Computed values

Q: What does DFT (r2SCAN) give for grain-boundary N in bcc Mo (Σ5 (001) twist) (interstitial solute, areal density 2.01 nm⁻²)?
A: The shortest N–Mo interatomic distance is 2.09 angstrom, the Bader charge on the nitrogen solute is -1.50 e and the dilation normal to the GB plane relative to the clean GB is 0.07 angstrom.